First-principles data

monoclinic Sc3SeSi (space group P21/m, monoclinic) | r²SCAN+rVV10 | density of states within about 0.2 eV of the Fermi energy 0.905 states/eV per atom
In2AlSb3 (space group Cm), (010) surface, 5.8 Å film | HSE06 | density of states within about 0.2 eV of the Fermi energy 0.280 states/eV per atom
cubic InMgPt (space group F-43m, cubic), (110)-oriented surface, 11.1 Å thin film | r²SCAN+SOC | density of states within about 0.2 eV of the Fermi energy 0.461 states/eV per atom
Au3GaInSb, film, in (100) orientation,, ≈8-Å-thick layer with the outermost In substituted by Pb, indices in the ordered crystal's lattice basis | SG4 | density of states within about 0.2 eV of the Fermi energy 0.357 states/eV per atom